Simulation summary

When MgCd7Te16 in P-1 (temperature: 900, bands: hse06, carriers: electrons, doping: 19) is calculated with AMSET without the carriers' screening of phonons (r²SCAN's bands fitted to HSE06's, with spin-orbit coupling), the n-type carrier mobility at 900 K computed with AMSET is 12 cm2/V·s, the electron drift mobility along the second-best axis at T = 900 K from AMSET is 12 cm2/V·s, the relative contribution of polar optical phonons to electron scattering in the pure crystal at 900 K is 94 %, the inverse electron lifetime due to polar phonons in the impurity-free crystal at 900 K is 204.4 per ps, the AMSET carrier mobility at an n-type doping level of 10¹⁹ cm⁻³ and T = 900 K is 11 cm2/V·s and the n-type electrical conductivity from AMSET at a carrier density of 10¹⁹ cm⁻³ and T = 900 K is 17 S/cm. We ran AMSET without the carriers' screening of phonons (r²SCAN's bands fitted to HSE06's, with spin-orbit coupling) on Ag2PtO3 in Cm (temperature: 900, bands: hse06, carriers: electrons, doping: 19) and found that its n-type carrier mobility at 900 K computed with AMSET is 19 cm2/V·s, its electron drift mobility along the second-best axis at T = 900 K from AMSET is 24 cm2/V·s, its relative contribution of polar optical phonons to electron scattering in the pure crystal at 900 K is 84 %, its inverse electron lifetime due to polar phonons in the impurity-free crystal at 900 K is 105.8 per ps, its AMSET carrier mobility at an n-type doping level of 10¹⁹ cm⁻³ and T = 900 K is 17 cm2/V·s and its n-type electrical conductivity from AMSET at a carrier density of 10¹⁹ cm⁻³ and T = 900 K is 27 S/cm. When Ga<sub>12</sub>HgRb<sub>4</sub>Sb<sub>6</sub>P<sub>4</sub> in I-43m, No. 217 (temperature: 900, bands: hse06, carriers: electrons, doping: 19) is calculated with AMSET without the carriers' screening of phonons (r²SCAN's bands fitted to HSE06's, with spin-orbit coupling), the n-type carrier mobility at 900 K computed with AMSET is 61 cm2/V·s, the electron drift mobility along the second-best axis at T = 900 K from AMSET is 61 cm2/V·s, the relative contribution of polar optical phonons to electron scattering in the pure crystal at 900 K is 91 %, the inverse electron lifetime due to polar phonons in the impurity-free crystal at 900 K is 55.2 per ps, the AMSET carrier mobility at an n-type doping level of 10¹⁹ cm⁻³ and T = 900 K is 52 cm2/V·s and the n-type electrical conductivity from AMSET at a carrier density of 10¹⁹ cm⁻³ and T = 900 K is 83 S/cm. We ran AMSET without the carriers' screening of phonons (r²SCAN's bands fitted to HSE06's, with spin-orbit coupling) on Sn<sub>5</sub>AuAg<sub>2</sub>P<sub>6</sub> in I-42m, No. 121 (temperature: 900, bands: hse06, carriers: electrons, doping: 19) and found that its n-type carrier mobility at 900 K computed with AMSET is 67 cm2/V·s, its electron drift mobility along the second-best axis at T = 900 K from AMSET is 64 cm2/V·s, its relative contribution of polar optical phonons to electron scattering in the pure crystal at 900 K is 90 %, its inverse electron lifetime due to polar phonons in the impurity-free crystal at 900 K is 55.6 per ps, its AMSET carrier mobility at an n-type doping level of 10¹⁹ cm⁻³ and T = 900 K is 55 cm2/V·s and its n-type electrical conductivity from AMSET at a carrier density of 10¹⁹ cm⁻³ and T = 900 K is 89 S/cm. We ran AMSET without the carriers' screening of phonons (r²SCAN's bands fitted to HSE06's, with spin-orbit coupling) on alpha-mercury sulfide (temperature: 900, bands: hse06, carriers: electrons, doping: 19) and found that its n-type carrier mobility at 900 K computed with AMSET is 12 cm2/V·s, its electron drift mobility along the second-best axis at T = 900 K from AMSET is 10 cm2/V·s, its relative contribution of polar optical phonons to electron scattering in the pure crystal at 900 K is 98 %, its inverse electron lifetime due to polar phonons in the impurity-free crystal at 900 K is 303.8 per ps, its AMSET carrier mobility at an n-type doping level of 10¹⁹ cm⁻³ and T = 900 K is 12 cm2/V·s and its n-type electrical conductivity from AMSET at a carrier density of 10¹⁹ cm⁻³ and T = 900 K is 20 S/cm. When SnGeSeS in P2<sub>1</sub>/m, No. 11 is calculated with AMSET without the carriers' screening of phonons (r²SCAN's bands fitted to HSE06's, with spin-orbit coupling), the n-type carrier mobility at 900 K computed with AMSET is 33 cm2/V·s, the (S²σ)_max (n-type, T = 900 K, AMSET) is 38.3 μW/(cm K²), the thermoelectric power from AMSET for 10¹⁹ electrons/cm³ at 900 K is -437 uV/K, the peak n-type ZT at 900 K with an assumed lattice thermal conductivity is 1.44, the electron drift mobility along the second-best axis at T = 900 K from AMSET is 31 cm2/V·s and the inverse electron lifetime due to polar phonons in the impurity-free crystal at 900 K is 127.7 per ps. When PdNi<sub>3</sub>Tl<sub>4</sub>O<sub>14</sub> in R-3m, No. 166 (temperature: 900, bands: hse06, carriers: electrons, doping: 19) is calculated with AMSET without the carriers' screening of phonons (r²SCAN's bands fitted to HSE06's, with spin-orbit coupling), the n-type carrier mobility at 900 K computed with AMSET is 1 cm2/V·s, the electron drift mobility along the second-best axis at T = 900 K from AMSET is 2 cm2/V·s, the relative contribution of polar optical phonons to electron scattering in the pure crystal at 900 K is 89 %, the inverse electron lifetime due to polar phonons in the impurity-free crystal at 900 K is 368.7 per ps, the AMSET carrier mobility at an n-type doping level of 10¹⁹ cm⁻³ and T = 900 K is 1 cm2/V·s and the n-type electrical conductivity from AMSET at a carrier density of 10¹⁹ cm⁻³ and T = 900 K is 2 S/cm. When Ba2Pb3O8 in C2/m (temperature: 900, bands: hse06, carriers: electrons, doping: 19) is calculated with AMSET without the carriers' screening of phonons (r²SCAN's bands fitted to HSE06's, with spin-orbit coupling), the n-type carrier mobility at 900 K computed with AMSET is 8 cm2/V·s, the electron drift mobility along the second-best axis at T = 900 K from AMSET is 8 cm2/V·s, the relative contribution of polar optical phonons to electron scattering in the pure crystal at 900 K is 98 %, the inverse electron lifetime due to polar phonons in the impurity-free crystal at 900 K is 479.9 per ps, the AMSET carrier mobility at an n-type doping level of 10¹⁹ cm⁻³ and T = 900 K is 7 cm2/V·s and the n-type electrical conductivity from AMSET at a carrier density of 10¹⁹ cm⁻³ and T = 900 K is 12 S/cm. When Bi6UO12 in R-3 (temperature: 900, bands: hse06, carriers: electrons, doping: 19) is calculated with AMSET without the carriers' screening of phonons (r²SCAN's bands fitted to HSE06's, with spin-orbit coupling), the n-type carrier mobility at 900 K computed with AMSET is 0.0 cm2/V·s, the electron drift mobility along the second-best axis at T = 900 K from AMSET is 0.0 cm2/V·s, the relative contribution of polar optical phonons to electron scattering in the pure crystal at 900 K is 67 %, the inverse electron lifetime due to polar phonons in the impurity-free crystal at 900 K is 579.4 per ps, the AMSET carrier mobility at an n-type doping level of 10¹⁹ cm⁻³ and T = 900 K is 0.0 cm2/V·s and the n-type electrical conductivity from AMSET at a carrier density of 10¹⁹ cm⁻³ and T = 900 K is 0.00 S/cm. We ran AMSET without the carriers' screening of phonons (r²SCAN's bands fitted to HSE06's, with spin-orbit coupling) on molybdenum trioxide in R-3, No. 148 (temperature: 900, bands: hse06, carriers: electrons, doping: 19) and found that its n-type carrier mobility at 900 K computed with AMSET is 2 cm2/V·s, its electron drift mobility along the second-best axis at T = 900 K from AMSET is 2 cm2/V·s, its relative contribution of polar optical phonons to electron scattering in the pure crystal at 900 K is 89 %, its inverse electron lifetime due to polar phonons in the impurity-free crystal at 900 K is 435.2 per ps, its AMSET carrier mobility at an n-type doping level of 10¹⁹ cm⁻³ and T = 900 K is 2 cm2/V·s and its n-type electrical conductivity from AMSET at a carrier density of 10¹⁹ cm⁻³ and T = 900 K is 3 S/cm. We ran AMSET without the carriers' screening of phonons (r²SCAN's bands fitted to HSE06's, with spin-orbit coupling) on silicon ditelluride in I-42d, No. 122 (temperature: 900, bands: hse06, carriers: electrons, doping: 19) and found that its n-type carrier mobility at 900 K computed with AMSET is 21 cm2/V·s, its electron drift mobility along the second-best axis at T = 900 K from AMSET is 17 cm2/V·s, its relative contribution of polar optical phonons to electron scattering in the pure crystal at 900 K is 97 %, its inverse electron lifetime due to polar phonons in the impurity-free crystal at 900 K is 123.2 per ps, its AMSET carrier mobility at an n-type doping level of 10¹⁹ cm⁻³ and T = 900 K is 18 cm2/V·s and its n-type electrical conductivity from AMSET at a carrier density of 10¹⁹ cm⁻³ and T = 900 K is 28 S/cm. When ZnCdCu<sub>4</sub>O<sub>8</sub> in I-4, No. 82 (temperature: 900, bands: hse06, carriers: electrons, doping: 19) is calculated with AMSET without the carriers' screening of phonons (r²SCAN's bands fitted to HSE06's, with spin-orbit coupling), the n-type carrier mobility at 900 K computed with AMSET is 3 cm2/V·s, the electron drift mobility along the second-best axis at T = 900 K from AMSET is 3 cm2/V·s, the relative contribution of polar optical phonons to electron scattering in the pure crystal at 900 K is 98 %, the inverse electron lifetime due to polar phonons in the impurity-free crystal at 900 K is 321.7 per ps, the AMSET carrier mobility at an n-type doping level of 10¹⁹ cm⁻³ and T = 900 K is 3 cm2/V·s and the n-type electrical conductivity from AMSET at a carrier density of 10¹⁹ cm⁻³ and T = 900 K is 4 S/cm.